InGaZnO₄ (amorphous), Ga atom (with a share of the trapped electrons; neighbours O at 1.88, 1.89 and 1.91 Å; nearest metal In at 2.79 Å; 3.29 Å from the defect) at interstitial H (charge -1; as a hydroxyl; nearest metals Ga at 2.6 Å, Zn at 2.6 Å, Zn at 2.8 Å, In at 2.9 Å and In at 3.1 Å) | r²SCAN (remark: not checked against measurements; a learned potential made the glass; metals trap two of the electrons, and in HSE06 such forms are almost never as stable as charge +1; without the cell's charged background, about 0.2 eV higher per unit of positive charge; with the core hole its sign may differ) | initial-state contribution to the Ga 1s binding energy shift from the average over Ga atoms in the defect-free film: -0.01 eV | ΔEB(Ga 1s, initial state) with respect to the same site in the defect-free cell: 0.08 eV
Ga₂O₃ (amorphous), Ga atom (bonded to 4 O; 3.90 Å from the defect) at an O vacancy holding one H (charge -1; as H on metal; the missing O was bonded to 3 Ga; nearest metals Ga at 1.6 Å, Ga at 1.6 Å, Ga at 2.1 Å, Ga at 3.3 Å and Ga at 3.4 Å) | r²SCAN (remark: not checked against measurements; a learned potential made the glass; metals trap two of the electrons, and in HSE06 such forms are almost never as stable as charge +1; without the cell's charged background, about 0.2 eV higher per unit of positive charge; with the core hole its sign may differ) | initial-state contribution to the Ga 1s binding energy shift from the average over Ga atoms in the defect-free film: 0.30 eV | ΔEB(Ga 1s, initial state) with respect to the same site in the defect-free cell: -0.16 eV
amorphous In-Ga-Zn-O (In:Ga:Zn = 1:1:2), Ga atom (bonded to 4 O; 3.72 Å from the defect) at an O vacancy holding one H (charge -1; as H on metal; the missing O was bonded to 1 In and 2 Zn; nearest metals Zn at 1.9 Å, Zn at 2.3 Å, Zn at 2.9 Å, In at 2.9 Å and Zn at 3.3 Å) | r²SCAN (remark: not checked against measurements; a learned potential made the glass; it may ionize in a larger cell; metals trap two of the electrons, and in HSE06 such forms are almost never as stable as charge +1; includes a lasting rearrangement of the glass; without the cell's charged background, about 0.2 eV higher per unit of positive charge; with the core hole its sign may differ) | initial-state contribution to the Ga 1s binding energy shift from the average over Ga atoms in the defect-free film: -0.35 eV | ΔEB(Ga 1s, initial state) with respect to the same site in the defect-free cell: -0.05 eV
amorphous In-Ga oxide (In:Ga = 1:5), Ga atom (bonded to 6 O; 3.66 Å from the defect) at an O vacancy holding one H (charge -1; as H on metal; the missing O was bonded to 1 In and 3 Ga; nearest metals Ga at 1.5 Å, Ga at 2.1 Å, Ga at 2.1 Å, In at 2.3 Å and In at 3.5 Å) | r²SCAN (remark: not checked against measurements; a learned potential made the glass; metals trap two of the electrons, and in HSE06 such forms are almost never as stable as charge +1; without the cell's charged background, about 0.2 eV higher per unit of positive charge; with the core hole its sign may differ) | initial-state contribution to the Ga 1s binding energy shift from the average over Ga atoms in the defect-free film: -0.51 eV | ΔEB(Ga 1s, initial state) with respect to the same site in the defect-free cell: -0.12 eV